At the AK13 level, AgAlCd2S4 (space group I-42m, No. 121) shows a hole mass (harmonic mean over directions) of 2.018 m_e.